We ran r2SCAN on BeGa2GeN4 (Pmn21) and found that its total magnetic moment per atom is 0.00 μB/atom.
When YAu3O6 (yttrium gold oxide) (P-1) is calculated with r2SCAN, the density ρ is 9.43 g/cm^3, the E_hull (compound itself excluded from the hull) is 33 meV per atom, the cohesive energy is 4.22 eV per atom and the Fermi-level density of states is 0.10 per eV per atom.
We ran r2SCAN on V3Mn2C2 (vanadium manganese carbide) (I4/mmm) and found that its total magnetic moment per atom is 0.55 μB/atom.
When BaIrTe3 (barium iridium telluride) (C2/c) is calculated with r2SCAN, the density ρ is 6.92 g/cm^3, the E_hull (compound itself excluded from the hull) is 182 meV per atom, the cohesive energy is 4.07 eV per atom and the Fermi-level density of states is 0.14 per eV per atom.
We ran PBEsol+DMFT at 600 K with a fixed double counting, paramagnetic on Co6NiPd (Fm-3m) (double counting: fixed, bands: pbesol, kelvin: 600) and found that its DMFT gap in the paramagnetic phase is 0.0 eV, its DMFT mass enhancement is 2.71, its electronic specific heat coefficient γ per formula unit from dynamical mean-field theory is 164.5 mJ/(mol K²), its largest long-lived local moment along one axis in paramagnetic DMFT is 1.05 μ_B and its largest unscreened (instantaneous) local moment along one axis within DMFT is 1.70 μ_B.
When CaTlInSb2 (calcium thallium indium antimonide) (R-3m) is calculated with r2SCAN+rVV10, the computed energy gap is 0.00 eV.
We ran r2SCAN on RbK3(SeS)(CO3) (P3m1) and found that its formation energy from the elements is -1.55 eV per atom.
When LiTiO2 (Pmc21) is calculated with r2SCAN, the max. atomic moment is 0.65 μ_B, the magnetization is 0.16 T, the absolute DOS spin polarization at E_F is 52 % and the E(lowest non-FM order) − E(FM) is -22 meV per magnetic atom.